The (10-10) surface of NiAs-type MnSb (P63/mmc) (3.5 Å film) was studied in GGA-PBE, where its net moment equals 1.77 μB per atom.
The (0001) surface of ScHf3 (P63/mmc) (5.0 Å film) was studied in GGA-PBE, where its surface energy equals 1.54 J/m².
Cu2GeSe4 (I-42m, tetragonal) was studied in GGA-PBE, where its density of states within about 0.2 eV of the Fermi level equals 0.731 states/eV per atom.
Within GGA-PBE, Mg_Li in lithium tin trichloride (LiSnCl3) (R3c, rhombohedral) (on 1 of 6 sublattice sites) is found to have a substitution energy of 1.28 eV.
Within GGA-PBE, the (110) surface of CoCuAl (F-43m, cubic) (5.9 Å slab) (remark: doubtful) is found to have a work function of 4.44 eV.
Within PET-OMAD-S (machine-learned potential), the (11-20) surface of LiCuClBr (P3m1, trigonal) (11.6 Å slab) is found to have a surface energy of 0.04 J/m².
MoW5 (Cmmm, orthorhombic) was studied in LDA, where its density of states within about 0.2 eV of the Fermi level equals 0.503 states/eV per atom.
Within SevenNet-0 (machine-learned potential), a neutral Ge-on-Si antisite (site 4 of 4) in Ge3Si7 (Imm2) (30-atom cell, Si-rich) is found to have a defect formation energy of -0.02 eV.
The (110) surface of cubic zinc sulfide (9.5 Å slab) was studied in HSE06@PBE, where its theoretical band gap equals 3.55 eV. In experiments on bulk ZnS (zinc-blende, F-43m), the band gap is 3.67 eV (298 K, direct, optical absorption).
Within GGA-PBE, cadmium telluride (CdTe) is found to have a theoretical band gap of 0.79 eV. Measurements on CdTe (F-43m) find a band gap of 1.5 eV (bulk).
Within SevenNet-l3i5 (machine-learned potential), MgZnSn2O6 (R3) is found to have an elastic constant C44 of 41.82 GPa, a highest zone-centre vibration of the computed cell of 596.9 cm⁻¹, a Poisson's ratio (Hill average) of 0.323, a longitudinal speed of sound in a polycrystal of 6.039 km/s, a transverse speed of sound in a polycrystal of 3.085 km/s and an elastic Debye temperature of 451.6 K.
Within GGA-PBEsol, AlInO3 (R3c, rhombohedral) is found to have an energy of formation of -2.34 eV per atom.